Calculated properties

MoSeTe [R3m] by DFT (r2SCAN) => calculated E_g 0.82 eV
NaTh3(111) slab [Pm-3m], 14.3 Å slab by r2SCAN+SOC => calculated E_g 0.00 eV
MnTiAsSb [P3m1] by DFT-PBEsol => calculated E_g 0.00 eV
strontium cerate(11-20) slab [P3m1], 3.8 Å slab by hybrid DFT (HSE06) => calculated E_g 3.82 eV
aluminum nitride by DFT (LDA) => calculated E_g 4.41 eV; vs experimental value: band gap 6.2 eV (wurtzite, 298 K)
SnGe2STe2(010) slab [Cm], 6.3 Å slab by PBE0@PBE => calculated E_g 1.59 eV
211 MAX phase Ti2AlC by DFT (r2SCAN) => calculated E_g 0.00 eV; vs experimental value: band gap 0 eV (MAX phase, a metal, no gap)
ZnTiSb2 [R3m], nanosheet, 1-layer slab by DFT (LDA) => calculated E_g 0.20 eV
aluminum antimonide(110) slab, 10.9 Å slab by RPBE => calculated E_g 0.51 eV; vs experimental value: bulk AlSb (F-43m): band gap 1.6 eV (300 K)
Si2CN4(100) slab [Aea2], 5.5 Å slab by PBE0@PBE => calculated E_g 5.68 eV
Ta2Nb2MoWP6 [Amm2] by DFT-PBE => calculated E_g 0.00 eV
GaAl7 [R-3m] by r2SCAN+D3(BJ)-ATM => calculated E_g 0.00 eV